Simulation summary

## Ag3In2GaO6 (C2/m, #12)
CAM-B3LYP results
remark: doubtful: it includes the strain energy of another functional's geometry
ΔH_mix relative to AgInO2 (R-3m) and AgGaO2 (R-3m): 14.47 meV atom⁻¹

## Ag3InGa2O6 (C2/m, #12)
OFR2 results
ΔH_mix relative to AgInO2 (R-3m) and AgGaO2 (R-3m): 13.19 meV atom⁻¹